DFT results

Calculations on vacancy-ordered double perovskite cesium hexabromostannate(IV) [Fm-3m] with DFT-PBEsol yield a formation energy of -1.43 eV/atom.